DFT results

PNO (space group I212121)
functional: mTASK
calculated widest DOS gap near the Fermi level E_F: 7.276 eV
calculated E_gap (HOMO-LUMO): 7.276 eV

KFeTi2O6 (space group C2/c), S substituting for O (site 3 of 3), 1 in 24
functional: HISS
remark: not the ground state
calculated widest DOS gap near the Fermi level E_F: 3.619 eV
calculated E_gap (HOMO-LUMO): 3.619 eV
net spin magnetization integrated over the cell: 20 μ_B
maximum spin magnetic moment on a single atom: 4.031 μ_B